Calculated properties

MACE-MPA-0 (machine-learned potential) gives Al1 Se1 Sn1 (P4/nmm, No. 129) a formation energy of -0.07 eV/atom. DFT (PBEsol) predicts that Cd7 S5 Se1 Te1 (R3m, No. 160) has a formation energy of -0.49 eV/atom. DFT (PBEsol) gives Ba4 Cl5 Sb1 (Immm, No. 71) a formation energy of -2.22 eV/atom. DFT-LDA predicts that InGa2Sb3 (P63mc) has a formation energy of -0.09 eV/atom. DFT (PBEsol) predicts that C2 In1 Nb4 Se1 (P-6m2, No. 187) has a formation energy of -0.64 eV/atom. MACE-MPA-0 (machine-learned potential) predicts that MgHfPtZn (F-43m) has a formation energy of -0.65 eV/atom. r2SCAN meta-GGA gives Ga2InAsSb2 (Imm2) a formation energy of -0.26 eV/atom. HSE06+D3(BJ) gives In2Se5S (P1) a formation energy of -0.35 eV/atom.